Calculated properties

Q: What does r2SCAN+rVV10 give for CdCo2NbP3 in Pm?
A: The crystallographic density Dx is 6.61 g/cm3, the decomposition energy ΔEd (compound minus competing phases) is 216 meV per atom, the crystal binding energy relative to isolated atoms is 4.51 eV atom⁻¹ and the DOS at the Fermi level is 0.54 per eV per atom.

Task: estimate the r2SCAN+rVV10 result for BiCdO2Br in I4mm.
Answer: atomic volume 18.7 Å³ per atom

Q: What does DFT-r2SCAN give for O4TiW in C2/m?
A: The G-modulus is 109 GPa and the Young's modulus E is 284 GPa.

Task: estimate the DFT-r2SCAN result for Ge2NiTi2 in C2/m (remark: the magnetic order is undecided).
Answer: largest atomic magnetic moment 0.09 μB, magnetization 0.02 T, Fermi-level spin polarization magnitude 17 % and E(lowest non-FM order) − E(FM) 1 meV per magnetic atom